DFT results

Calculations on a Zn atom (bonded to 4 O at 1.86 to 2.17 Å) in low-density non-crystalline InGaZnO$_4$ (mass density 5.24 g/cm³) (quenched sample no. 2, free of defects) with r²SCAN with semicore states (remark: such values missed their lab check; a learned potential made the glass) yield a quadrupole coupling C_Q of ⁶⁷Zn of -39.3 MHz.